{"compound": "ordered SnS1.25Se0.75", "space_group": "Pm, monoclinic", "system": "isolated sheet, 1 layer", "method": "PBE+D3(BJ)", "mean NN distance [Å]": 2.614, "vertical distance between the top and bottom atoms [Å]": 3.405, "a-axis length [Å]": 3.723, "unit-cell edge length b [Å]": 12.85}